Computed values

At the DFT (PBE) level, a (100)-oriented film of vanadium dioxide (roughly 9 Å in thickness, outermost O sites occupied by Se) shows a workfunction of 5.20 eV. According to DFT (PBEsol), neutral antisite Al on the Ga sublattice (site 3 of 5) in Ga₅AlAs₆ (space group P3m1, trigonal) (supercell size: 36 atoms) has an average outward breathing displacement of the defect's nearest neighbours of -0.004 Å and a maximum atomic displacement in the host lattice of 0.008 Å. According to DFT-LDA, a 2D sheet of alpha-germanium monosulfide (2L) (remark: doubtful) has an effective mass of electrons of 1.39 m_e. At the DFT (PBE) level, NbVP₂ (space group Imm2, orthorhombic) shows an average volume per atom of 14.7 A^3/atom. According to PET-OMat-S (machine-learned potential), Li₂MgBi (space group P4/mmm, tetragonal) has an average volume per atom of 21.2 A^3/atom. At the DFT-LDA level, CdHgZn2Se2S2 (space group Pm) shows an E_mix (ref. CdHgZn₂S₄ and CdHgZn₂Se₄, both Pm) of 7.049 meV per atom. According to DFT (PBEsol), substitutional Sb on the Pb site (next to 1 Se and 5 Te) in Pb₃SnSeTe₃ (space group P4/mmm, tetragonal) (1 of 12 replaced) (remark: doubtful: it includes the strain energy of another functional's geometry) has an energy of substitution of 0.86 eV. At the rev-vdW-DF2 level, Sb₄SeTe₅ (space group C2/m, monoclinic) shows a mean interlayer spacing ⟨d⟩ of 10.06 Å. According to HSE06@PBE, a 2D sheet of Ge₂SeTe (space group P2₁/m, monoclinic) (1-layer-thick film) has a conduction band minimum below the vacuum level of 3.47 eV. At the DFT (PBE) level, the (100) surface of AuPS4 (space group I-4) (6.6 Å film) shows an ionization potential of 6.20 eV. According to DFT-LDA, a neutral Pb vacancy in A15 Nb3Pb (space group Pm-3n) (32-atom cell) has a mean density of states in a window of roughly ±0.4 eV centred on EF of 1.250 states/eV per atom. At the DFT (PBEsol) level, In2GaP3 (space group P3m1) shows an average volume per atom of 23.6 A^3/atom. At the DFT (PBEsol) level, a (001) slab of orthorhombic cobalt ditelluride (space group Pnnm, orthorhombic) (film thickness 9.8 Å) shows a mean density of states in a window of roughly ±0.2 eV centred on EF of 0.643 states/eV per atom and a max. atomic spin moment ms of 0.007 μ_B. According to DFT (PBE), substitutional N on the O site (site 1 of 2) in HfZrGe₂O₈ (space group I4̄, tetragonal) (1 of 16 replaced) (remark: doubtful: it includes the strain energy of another functional's geometry) has an energy of substitution of 4.51 eV. According to RPBE+D3, the (10-10) surface of wurtzite MgSe (space group P63mc) (14.6 Å film) has a conduction band minimum below the vacuum level of 3.54 eV. At the r2SCAN+D3(BJ)-ATM level, NbMo₂WTe₈ (space group Pm, monoclinic) shows a mean density of states in a window of roughly ±0.4 eV centred on EF of 0.292 states/eV per atom. At the DFT (PBE) level, a (100) slab of lautite (CuAsS) (film thickness 11.4 Å) shows a conduction band minimum below the vacuum level of 4.17 eV. According to r2SCAN+rVV10, P substituting for S (site 3 of 4) in WMo3S4Te4 (space group P3m1) (1 in 16) (remark: doubtful) has a net spin magnetic moment per cell of 0.204 μ_B and a max. atomic spin moment ms of 0.030 μ_B. According to DFT (PBEsol), a neutral vacancy on the Sc sublattice (site 1 of 2) in YSc₂InN₄ (space group I4̄m2, tetragonal) (biaxial ε∥ = -0.75% on (001), 40 atoms/cell) (remark: doubtful: the moment doesn't fit the electron count, so bands are partly filled on this k-mesh) has a net spin magnetic moment per cell of 1.295 μ_B and a max. atomic spin moment ms of 0.325 μ_B. According to DFT-LDA, a (100) slab of PdNi (space group C2/m, monoclinic) (film thickness 4.3 Å) (remark: doubtful: it includes the strain energy of another functional's geometry) has a surface formation energy of 2.28 J/m2. According to r2SCAN meta-GGA, LaSn2Pb (space group P4/mmm) (remark: doubtful: it includes the strain energy of another functional's geometry) has an E_form of -0.56 eV atom⁻¹. At the DFT (PBEsol) level, Pb substituting for Ga (site 2 of 3) in Ga3Al2Sb5 (space group Cm) (1 in 9) shows a cell parameter a of 7.594 Å, a b-axis lattice constant of 4.381 Å, a length of lattice vector c of 17.99 Å, an average distance from the dopant site to its 4 nearest neighbors of 2.925 Å and a volume change per atom of 2.719 %. At the AM05 level, fluorite-type cobalt disilicide (space group Fm3̄m, cubic) shows a mean density of states in a window of roughly ±0.4 eV centred on EF of 0.350 states/eV per atom. According to DFT (PBE), a (112̄0) slab of BiSb₃ (space group R3m, rhombohedral) (film thickness 4.4 Å) has a workfunction of 4.08 eV. According to PW91, Bi substituting for Si (site 1 of 3) in SnSi2Ge3 (space group P2) (1 in 8) (remark: doubtful: it includes the strain energy of another functional's geometry) has an energy of substitution of 0.83 eV. At the r2SCAN+D3(BJ) level, a (100) slab of NaScZn₄N₄ (space group P2/m, monoclinic) (film thickness 11.5 Å) shows a surface formation energy of 1.07 J/m2. At the PBE+D3(BJ) level, a (0001) slab of InCu₃O₂ (space group R3̄m, rhombohedral) (film thickness 13.1 Å) shows an ionization potential of 4.37 eV. At the SCAN level, the (010) surface of SnGeO4 (space group P21/c) (9.3 Å film) shows a conduction band minimum below the vacuum level of 6.33 eV. At the DFT (PBE) level, zinc-blende gallium antimonide shows an average volume per atom of 30.0 A^3/atom. According to HSE06 hybrid DFT, a (010) slab of hafnium titanate (space group P2₁2₁2, orthorhombic) (film thickness 5.1 Å) has a theoretical minimum direct energy gap of 4.537 eV. At the DFT (PBE) level, a (112̄0) slab of WC-type molybdenum mononitride (film thickness 8.6 Å) shows a surface formation energy of 1.83 J/m2. At the DFT (PBEsol) level, a neutral Ti-on-In antisite in InTiF4 (space group P-43m) (24-atom cell) shows an average outward breathing displacement of the defect's nearest neighbours of -0.561 Å and a maximum atomic displacement in the host lattice of 0.561 Å.